Calculated properties

| compound | symmetry | system | functional | remark | result |
|---|---|---|---|---|---|
| orthorhombic AgAl4IrSc2 | Amm2, #38 | - | PBEsol | - | V/N 17.3 Å³/atom |
| tetragonal As6B7N | I-4m2, #119 | lattice fixed to that of B7NP6 | r²SCAN+D3(BJ) | - | computed Eg^dir 0.155 eV |
| tetragonal Ge4Ir8Li3Zn | I4/mmm, #139 | - | HSE06 | - | formation energy from the elements -0.37 eV atom⁻¹ |
| lacunar spinel GaNb4S8 | - | - | r2SCAN | - | density of states within about 0.4 eV of the Fermi energy 0.500 states/eV per atom |
| CsRbLi2Br4 | Imm2 | - | DD-PBE0 | - | computed Eg^dir 6.946 eV |
| monoclinic Al2FeSr | P21/m, #11 | - | r2SCAN | - | density of states within about 0.4 eV of the Fermi energy 0.715 states/eV per atom; maximum site-projected spin moment 2.471 μB |
| Ta4RhIn | I422 | - | MACE-MPA-0 (machine-learned potential) | - | formation energy from the elements 0.09 eV atom⁻¹ |
| tetragonal CuMnTi4 | P4/mmm, #123 | - | PET-OMat-S (machine-learned potential) | - | elastic stiffness coefficient c44 32.07 GPa; ν_VRH 0.367; aggregate compressional wave velocity VP 5.550 km/s; polycrystalline transverse sound velocity 2.545 km/s; Debye temperature ΘD from the average sound velocity 346.5 K |
| Mn2CrSiS6 | R3 | - | SevenNet-0 (machine-learned potential) | without LO-TO splitting | highest Γ-point phonon frequency 435 1/cm |
| Ta7Ni | Im-3m | +0.75% biaxial strain in the (110) plane | r2SCAN | - | density of states within about 0.2 eV of the Fermi energy 1.004 states/eV per atom; E_strained − E_unstrained 1.227 meV atom⁻¹; average in-plane stress (tensile positive) 1.579 GPa |
| hexagonal CuGa2Mg6 | P-62m, #189 | - | HISS | - | density of states within about 0.2 eV of the Fermi energy 0.315 states/eV per atom |
| cubic inverse perovskite OSiSr3 | - | - | PBEsol | - | compression modulus 53 GPa |